Calculated properties

Q: What does a mean-field microkinetic model on r²SCAN+rVV10//rev-vdW-DF2 (worse than guessing on published processes) give for thermal ALD of tungsten films on W(110) from WOCl4, with CH3OH as the second reactant (doses: 10 Pa for 2 s then 100 Pa for 10 s, with 5 s purges) (remark: this model missed its lab check; no growth of W; that may be false, as this functional puts deposition too far uphill)?
A: The net W loading per cycle at T = 100 °C is 0.00 atoms/nm².